Simulation summary

α-cristobalite SiO2(101) with 4.9 F per nm², etch step (*O)3SiF + H2O(g) → (*O)2SiF(OH) + *OH (H2O breaking the Si-O back bond), 1.63 nm² cell | RPBE//r2SCAN+rVV10 (remark: r2SCAN+rVV10 missed its lab check on barriers) | reaction barrier measured from the adsorbed initial state: 1.42 eV | transition-state energy minus the sum of the isolated reactant energies: 1.47 eV | back-reaction barrier: 0.51 eV | overall activation barrier ΔE‡ (largest uphill difference between any state and a subsequent one): 1.47 eV
LiF(100), reaction Li(hfac)* → Li vacancy + Li(hfac)(g) at a top Li atom (originally bonded to 5 F), 1.18 nm² cell | RPBE//r2SCAN+rVV10 (remark: not checked against measurements) | desorption energy (E_des) of the etch product: 1.11 eV
the aqueous equilibrium [Au(NH3)(H2O)3]³⁺ + NH3 ⇌ [Au(NH3)2(H2O)2]³⁺ + H2O | ωB97M-V/SMD//B3LYP-D4 with no outer waters (remark: this method missed its lab check; the method's mean absolute error on like measurements is 8.1 log units) | log K for binding at 25 °C: 20.1 | standard reaction free energy ΔG° at 25 °C: -114.7 kJ/mol
a Si dangling bond (backed by two Si and one O) near the interface of SiO2 on Si(001), 1.2 Å into the Si from interface 1, total charge 0, reaction: Si• + NH3 → Si-NH2 + H | r2SCAN meta-GGA (remark: one path at one site in one model; the released atom ends up bonded, not free; an end point may not be fully relaxed; the path dips below its end; not checked against measurements) | EFS − EIS: -0.25 eV
phosphorus-doped oxide (PSG) with 1 P per 8 Si (Si32P4O74 cell), reaction Si-O + H2 → Si-H + H-O of one molecule with one Si-O bond, one bond selected for low ETS, r = 1.63 Å, CN(attacked Si) = 4 O, CN(leaving O) = 2 Si, θ(Si–O–Si) = 127° | r2SCAN+rVV10 (remark: the glass is a bond-switching model) | zero-point contribution to the precursor-state energy (referenced to the gas-phase molecule and pristine glass): 0.04 eV | ΔE_ZPE at the TS (vs. free gas + empty glass): 0.11 eV | ZPE correction to ΔE_rxn (relative to the separated gas molecule and glass): 0.24 eV
(10-13)[1-210] symmetric tilt grain boundary in AlB2-type TiB2 | LDA + Landauer transport (remark: the same calculation in r2SCAN missed its lab check on pure metals' clean boundaries; its magnetic state is unsure) | areal resistance: 3.81 fΩ m² | electron reflection coefficient R (mean): 53.5 % | area-normalised Landauer conductance, G/A: 0.1403 ×10¹⁵ S/m²
amorphous In-Ga-Zn oxide (In:Ga:Zn = 2:1:1), O atom (bonded to 1 In and 3 Zn; 3.56 Å from the defect) at interstitial H (charge -1; as a hydroxyl; nearest metals Zn at 2.3 Å, In at 2.6 Å, In at 2.7 Å, In at 3.0 Å and In at 3.0 Å) | r2SCAN meta-GGA (remark: such values missed their lab check; a learned potential made the glass; it may ionize in a larger cell; metals trap two of the electrons, and in HSE06 such forms are almost never as stable as charge +1) | ¹⁷O quadrupole coupling constant (C_Q): 3.42 MHz | η (EFG): 0.32
pristine W(110), reaction HfCp(OMe)3 → C8H13HfO3* + H* (by C-H scission; HfCp(OMe)3 = (cyclopentadienyl)trimethoxohafnium) at a full inhibitor layer of acetic acid (bound by AcOH → C2H3O2* + ½ H2; 7.4 per nm²), surface cell area 1.48 nm² | r2SCAN+rVV10 (remark: the inhibitors move aside, over an unknown barrier) | atoms-in-molecules (AIM) charge of the reacting W atom at the transition state: 0.18 e | atoms-in-molecules (AIM) charge of the reacting C atom at the transition state: 0.78 e | atoms-in-molecules (AIM) charge of the reacting H atom at the transition state: -0.34 e
the gas-phase reaction GaMe2(iBu) → GaHMe2 + Me2C=CH2 | r2SCAN-D4//PBE0-D3(BJ) (remark: not checked against measurements) | ΔH_298K for the reaction: 93.9 kJ/mol
gaseous Fe(CO)3(NMe3), name: tricarbonyl(trimethylamine)iron | r2SCAN-D4//ωB97X-D3(BJ) (remark: not checked against measurements; a ground state's spin is unsure) | adiabatic ionisation potential (AIP): 6.94 eV
F_O in amorphous Ga-Zn oxide (Ga:Zn = 1:5), at an O site with original bond lengths of 1.88 and 1.90 Å (Zn–O) and 1.98 Å (Ga–O), EF at the CBM, relative to ½F2 and ½O2 | DD-PBE0 (remark: a learned potential made the glass; not checked against measurements; one site in one model) | charged-state formation energy (q = +1): -0.88 eV | charged-state formation energy (q = -1): 0.11 eV
SiI* → I* + Si* on Si-terminated IrSi(011) (b < a < c setting) | rev-vdW-DF2 (remark: not checked against measurements; an adsorbate has partly split) | reaction energy with each species adsorbed separately: -0.17 eV
surface reaction CH2NH_ads → CH2_ads + NH_ads over Mo(110) | r2SCAN+rVV10//rev-vdW-DF2 (remark: not checked against measurements) | reaction energy with each species adsorbed separately: -1.09 eV
NbBe3 (R-3m), r2SCAN structure | LAK | ballistic conductance per unit area across the (0001) plane: 0.334 ×10¹⁵ S/m² | ballistic conductance per unit area across the (10-10) plane: 0.410 ×10¹⁵ S/m² | ballistic conductance per unit area across the (11-20) plane: 0.405 ×10¹⁵ S/m² | ballistic conductance per unit area across the (10-11) plane: 0.407 ×10¹⁵ S/m²
ScCl(SH)⁻ + Cl dissociation channel of isolated ScCl2(SH)⁻ | ωB97M-V//ωB97X-D3(BJ) (remark: not checked against measurements) | dissociation energy at 0 K: 5.42 eV
the gas-phase dissociative ionization e⁻ + WCl2Br2 → WCl2Br⁺ + Br + 2 e⁻ | PBE0-D3(BJ)//ωB97X-D3(BJ) (remark: not checked against measurements; a ground state's spin is unsure) | thermochemical threshold Eth(0 K): 11.40 eV